Formula, Space group, Functional, Result, observed
K2SiN2, #72, r2SCAN shifted to the HSE06 gap, refractive index at long wavelengths 1.87; electronic permittivity 3.49; refractive index at 589 nm 1.91; birefringence at long wavelengths 0.065; birefringence at 589 nm 0.070; Abbe number 28, -
La6RhGe2S14, P1, HSE06, computed least direct gap 1.70 eV, -
BaB2O4, R-3c, r2SCAN, bulk modulus 46 GPa, "BaB2O4 (β, R3): bulk modulus 60.6 GPa"
Ca3Be6(B3O10)(BO3)2F, #176, r2SCAN shifted to the HSE06 gap, onset of direct absorption at 1 per μm 8.31 eV; computed onset above band gap 0.58 eV; onset of direct absorption at 10 per μm 8.83 eV; direct absorption at 589 nm 0.00 per μm; efficiency of an ideal solar cell 0.5 μm thick by direct absorption 0.0 %, -
(NH4)4(H6TeO6)2(P4O12)·2H2O, #2, r2SCAN+rVV10, mean Bader charge (N) -1.21 e; mean Bader charge (H) 0.58 e; mean Bader charge (P) 3.86 e; mean Bader charge (Te) 3.50 e; mean Bader charge (O) -1.39 e, -
Mn3RhTe8, R-3m, r2SCAN+rVV10, elastic constant (C11) 61.4 GPa; elastic constant (C12) 23.1 GPa; elastic constant (C13) 21.1 GPa; elastic constant (C33) 42.1 GPa; elastic constant (C44) 7.1 GPa; elastic constant (C14) -1.1 GPa, -
Rb2SrOs2O7, #139, r2SCAN, mean electron effective mass 0.87 electron masses, -
NbAl, #65, r2SCAN, nearest neighbours (Al–Al) 2.82 Å; nearest neighbours (Nb–Nb) 2.82 Å, -
ZrTiSi4, #38, r2SCAN, nearest neighbours (Si–Si) 2.38 Å; nearest neighbours (Ti–Si) 2.61 Å; nearest neighbours (Zr–Si) 2.70 Å, -
Ba2Zn2Bi2O, #194, r2SCAN+rVV10, elastic constant (C11) 89.4 GPa; elastic constant (C12) 36.7 GPa; elastic constant (C13) 26.3 GPa; elastic constant (C33) 72.9 GPa; elastic constant (C44) 36.6 GPa, -
CeNiNpO6, #163, r2SCAN+U, net magnetic moment 0.11 μB per atom, -
BaSr2RhIn, #123, r2SCAN, magnetisation 0.054 T; spin polarisation at Fermi level -8 %, -
Ti6IrBi2, #189, r2SCAN, shear modulus 46.7 GPa; Young's modulus 122 GPa; Poisson ratio 0.31; density 8.72 g/cm³; hydrostatic bulk modulus 107 GPa; universal anisotropy index 0.52, -
PdC10N2H10Cl6, P-1, r2SCAN+rVV10, gap slope with pressure -33.9 meV/GPa; computed gap slope with log volume 0.41 eV; computed least direct gap slope with log volume 0.02 eV; hydrostatic bulk modulus 12.1 GPa, -
Ca2Ag2Si, Immm, r2SCAN, volume 22.6 Å³ per atom, -
MgB12C2, #74, GW (G0W0 from r2SCAN), computed band gap 3.18 eV, -